DFT results

crystal	symmetry	method	remark	formation enthalpy [eV atom⁻¹]	expt.
In3Al2GaP5Bi	Cm, No. 8	PET-OMAD-S+D3(BJ) (machine-learned potential)	-	-0.17	-
FeRu3Pt4	I4/mmm	MACE-MPA-0 (machine-learned potential)	not the ground state	0.01	-
HfSSe	P3m1, No. 156	rVV10	-	-1.28	-
BaPdAgSnGe	Imm2, No. 44	PET-OMAD-S (machine-learned potential)	-	-0.52	-
LiVF6	C2/m, No. 12	r2SCAN+D3(BJ)	-	-3.04	-
Hf6Ag5Au	Cmm2	PET-OMat-S (machine-learned potential)	-	-0.21	-
alpha-KHF2	I4/mcm	PBEsol	-	-2.33	formation enthalpy = -927.7 kJ/mol (298.15 K)
SrMg3Ge2	Pn-3m, No. 224	PBEsol+D3	doubtful: it includes the strain energy of another functional's geometry	-0.25	-
Ir3Rh	P4/mmm, No. 123	SevenNet-0 (machine-learned potential)	-	0.01	-
GaAl4P4Bi	R3m, No. 160	PBEsol	-	-0.33	-
NiAgSn8	C222, No. 21	PBEsol	-	-0.10	-
IrNi7	Fm-3m, No. 225	RPA@PBEsol	doubtful: it includes the strain energy of another functional's geometry	0.00	-